Calculated properties

formula & symmetry & system & functional & result \\
\hline
(111) LaIr$_2$Zn$_2$ surface & P4/mmm, no. 123 & - & learned potential, on a structure that it relaxed and DFT didn't & hydrogen adsorption energy predicted by a machine-learning interatomic potential on a structure optimised by the potential rather than by DFT -0.81 eV \\
(001) Ta$_5$Mo$_4$Fe surface & P4/mmm, no. 123 & slab: large & learned potential, on a structure that it relaxed and DFT didn't & hydrogen adsorption energy predicted by a machine-learning interatomic potential on a structure optimised by the potential rather than by DFT -0.71 eV; MLIP adsorption energy of OH at the MLIP-relaxed geometry, without DFT relaxation -1.536 eV; MLIP-predicted ΔE_H* − ΔE_OH* on a structure relaxed with the MLIP only 0.82 eV \\
Nb5Ge3 & I4/mcm & (213) surface, slab: large & learned potential, on a structure that it relaxed and DFT didn't & hydrogen adsorption energy predicted by a machine-learning interatomic potential on a structure optimised by the potential rather than by DFT -1.21 eV \\
(11-21) MnPdGe surface & P-62m, no. 189 & - & learned potential, on a structure that it relaxed and DFT didn't & hydrogen adsorption energy predicted by a machine-learning interatomic potential on a structure optimised by the potential rather than by DFT -0.16 eV \\
(10-10) SrPd$_6$As$_4$ surface & P-6m2, no. 187 & - & learned potential, on a structure that it relaxed and DFT didn't & hydrogen adsorption energy predicted by a machine-learning interatomic potential on a structure optimised by the potential rather than by DFT -0.09 eV; MLIP adsorption energy of CO at the MLIP-relaxed geometry, without DFT relaxation -1.18 eV; MLIP-predicted ΔE_H* − ΔE_CO* on a structure relaxed with the MLIP only 1.08 eV \\
(10-11) LaIr$_2$O$_6$ surface & P-31m, no. 162 & slab: large & learned potential, on a structure that it relaxed and DFT didn't & hydrogen adsorption energy predicted by a machine-learning interatomic potential on a structure optimised by the potential rather than by DFT -1.39 eV \\
(10-1) RbWCl$_6$ surface & C2/c, no. 15 & slab: large & learned potential, on a structure that it relaxed and DFT didn't & hydrogen adsorption energy predicted by a machine-learning interatomic potential on a structure optimised by the potential rather than by DFT 0.12 eV; sulfur adsorption energy predicted by a machine-learning interatomic potential on a structure optimised by the potential rather than by DFT 1.18 eV; E$_{ads}$(H) − E$_{ads}$(S) from an MLIP (MLIP-relaxed structure, no DFT relaxation) -1.06 eV \\
Hf2Ge & I4/mcm & (112) surface & learned potential, on a structure that it relaxed and DFT didn't & hydrogen adsorption energy predicted by a machine-learning interatomic potential on a structure optimised by the potential rather than by DFT -1.21 eV; oxygen adsorption energy predicted by a machine-learning interatomic potential on a structure optimised by the potential rather than by DFT -3.07 eV; E$_{ads}$(H) − E$_{ads}$(O) from an MLIP (MLIP-relaxed structure, no DFT relaxation) 1.86 eV \\